Calculations on the band of the N-C stretch of CH3 bonded to N (mixed with the skeletal bend at Hf bonded to three N and O; N-C stretch of CH2 bonded to C and N; the higher in wavenumber of 2 such; 3 modes per cell) at the reacting site after the step O-H* + Hf(NEtMe)4 → O-Hf(NEtMe)3* + HNEtMe on (2×1)-reconstructed Ge(100) surface with each dimer capped by one OH and one H and all OH on the same side of the row (cell area 1.3 nm²) with r²SCAN+rVV10 (remark: the product may have lower forms) yield an average length of the stretching bonds of 1.453 Å, an interatomic force constant along the bond axis, from the Cartesian Hessian of 19.8 eV/Å² and an assigned motion's contribution to the vibrational band of 27 %. Calculations on the band of the Ge-H stretch of GeH2 bonded to two Si (the higher in wavenumber of 2 such; one mode per cell) at the reacting site before the step Cl* + H* → HCl(g) (with one atom from each of two neighbouring top atoms that aren't dimerised (SiH-Cl and GeH-H); each site atom also has an outer H) on otherwise H-terminated Si(001)-2×1 (cell area 2.4 nm²) with DFT (PBEsol) yield an average length of the stretching bonds of 1.537 Å. With r²SCAN+rVV10, we obtain for the band of the antisymmetric Si-O stretch of O bonded to two Si (mixed with the rock of CH3 bonded to N; one mode per cell) at the reacting site after the step O-H* + SiMe2(NMe2)2 → O-SiMe(NMe2)2* + CH4 on SiO₂(101) (α-cristobalite, 4.9 single silanols/nm²) (cell area 1.6 nm²) (remark: the product may have lower forms) an average length of the stretching bonds of 1.617 Å, an interatomic force constant along the bond axis, from the Cartesian Hessian of 26.4 eV/Å² and an assigned motion's contribution to the vibrational band of 60 %. With r²SCAN+rVV10, we obtain for the band of the symmetric Si-Cl stretch of Cl bonded to Si (mixed with the Si-Si stretch of SiH bonded to two Cl and Si; one mode per cell) at the reacting site after the step SiH2Cl2(g) → SiHCl2* + H* (at the two atoms of one dimer (bare Si and bare Si)) on clean Si0.5Ge0.5(001)-2×1 (cell area 2.5 nm²) (remark: the product may have lower forms) an average length of the stretching bonds of 2.056 Å, an interatomic force constant along the bond axis, from the Cartesian Hessian of 14.4 eV/Å² and an assigned motion's contribution to the vibrational band of 50 %. With rev-vdW-DF2, we obtain for the band of the symmetric C-H stretch of CH3 bonded to C (mixed with the symmetric C-H stretch of CH2 bonded to two C; one mode per cell) at the reacting site after the step N-H* + Si(nPr)Cl3 → N-Si(nPr)Cl2* + HCl on β-Si₃N₄(0001) with 6.0 NH₂/nm² and 6.0 NH/nm² (cell area 1.5 nm²) (remark: the product may have lower forms) an average length of the stretching bonds of 1.103 Å. Calculations on the band of the N-H stretch of hydrogen-bonded NH bonded to three Al (one mode per cell) at the reacting site after the step N-H* + HfCl4 → N-HfCl3* + HCl on AlN(101̄0) passivated with one NH₂ group on every outermost Al and one H atom on every outermost N (cell area 0.9 nm²) with HSE06-D3(BJ) (remark: the product may have lower forms) yield an average length of the stretching bonds of 1.035 Å. Calculations on the band of the O-H stretch of OH bonded to two Al (the lower in wavenumber of 2 such; one mode per cell) at the reacting site before the step O-H* + SiCl4 → O-SiCl3* + HCl on hydroxylated (0001) surface of α-Al₂O₃ at a bridging OH coverage of 15.3 nm⁻² (cell area 1.4 nm²) with DFT (PBEsol) yield an average length of the stretching bonds of 0.973 Å. With rev-vdW-DF2, we obtain for the band of the O-H stretch of OH bonded to two La (mixed with the O-H stretch of OH bonded to three La; one mode per cell) on hydroxylated hexagonal La₂O₃(0001) surface with 10.0 OH/nm² (cell area 1.2 nm²) (remark: one of several forms of this termination) an average length of the stretching bonds of 0.972 Å. Calculations on the band of the antisymmetric Hf-O stretch of O bonded to three Hf (mixed with the skeletal bend at Hf bonded to Br and six O; one mode per cell) at the reacting site after the step O-H* + HfBr4 → O-HfBr3* + HBr on hydroxylated (1̄11)-oriented monoclinic HfO₂ surface with 2.3 × 10¹⁴ terminal and 2.3 × 10¹⁴ bridging OH per cm² (cell area 1.3 nm²) with r²SCAN+rVV10 (remark: the product may have lower forms) yield an average length of the stretching bonds of 2.013 Å, an interatomic force constant along the bond axis, from the Cartesian Hessian of 10.5 eV/Å² and an assigned motion's contribution to the vibrational band of 43 %. Calculations on the band of the Si-H stretch of SiH bonded to three C (4 modes per cell) at the reacting site before the step Si-H* + SiMe3(NMe2) → Si-SiMe3* + HNMe2 on 4H-SiC(0001), with one H on each top Si atom (1.0 nm² cell) with r²SCAN+rVV10 yield an average length of the stretching bonds of 1.490 Å and an interatomic force constant along the bond axis, from the Cartesian Hessian of 15.8 eV/Å².